Simulation summary

r2SCAN+U predicts that LiNiBO3 [C2/c] has a bulk modulus B of 107 GPa.
r²SCAN predicts that YZr4Ru5 [R-3m] has a bulk modulus B of 173 GPa.
r2SCAN+rVV10 predicts that SnGe4Te4Se [R3m] has a bulk modulus B of 38 GPa.
r2SCAN+rVV10 predicts that Sr4Pd3Zn [Pmm2] has a bulk modulus B of 39 GPa.
r²SCAN gives Tc3Fe13 [Amm2] a bulk modulus B of 196 GPa.
r2SCAN+U gives LaY15Mo16O48 [Cm] a bulk modulus B of 185 GPa.
r²SCAN gives Zr5Si3N [P63/mcm] a bulk modulus B of 158 GPa.
r²SCAN gives LaGd3 [P63/mmc] a bulk modulus B of 34 GPa.
r²SCAN gives B11 TiAu [P4/nmm] a bulk modulus B of 156 GPa.
r²SCAN predicts that Sc2MgHf [P4/mmm] has a bulk modulus B of 63 GPa.
r2SCAN+rVV10 predicts that Chevrel Mo3Se4 has a bulk modulus B of 42 GPa.
r²SCAN predicts that LaGd3Mo6O24 [P1] has a bulk modulus B of 65 GPa.